DFT results

DFT-LDA gives rhombohedral SnCSi6 in R3m, rhombohedral (remark: without LO-TO splitting) a highest optical phonon frequency at Γ of 579 cm-1.

rigid-ion Morse (force field) gives rhombohedral Mg2SnGeO6 in R3, rhombohedral (+1.6% [1-100] uniaxial strain) a cell volume per atom of 10.7 Å³/atom.

GW (G₀W₀@PBE) predicts that rhombohedral LaAlH6 in R-3m, rhombohedral (+1% biaxial (0001) strain at constant perpendicular cell length) has a calculated minimum direct band gap of 4.632 eV.

DFT (PBE) gives rhombohedral LaSbAl2O6 in R3, rhombohedral a density of 6.065 g cm⁻³, a mean NN distance of 1.986 Å, a unit-cell edge length a of 5.409 Å, a unit-cell edge length c of 13.31 Å and an average Al-site bond length (6 nearest neighbors) of 1.934 Å.

rev-vdW-DF2 gives hexagonal MgSnSSe in P-6m2, hexagonal (P = 3 GPa) a unit-cell edge length a of 3.976 Å, a unit-cell edge length c of 16.23 Å, a density of 3.798 g cm⁻³, a mean NN distance of 2.527 Å, a shortest bond length from Mg to its first coordination sphere of 2.309 Å and a longest Mg–X distance (X = first-shell neighbor) of 2.309 Å.

AM05 predicts that hexagonal InBiS2 in P-6m2, hexagonal (P = 3 GPa) has an avg. Fermi velocity vF of 3.987 10⁵ m/s.

DFT (PBEsol) predicts that cubic perovskite europium(II) titanate (P = 12 GPa) has a calculated energy band gap of 0.00 eV.

PBE+U predicts that monoclinic Sb2Cr4O11 in C2/m, monoclinic has a magnetization M of 0.47 μB per atom.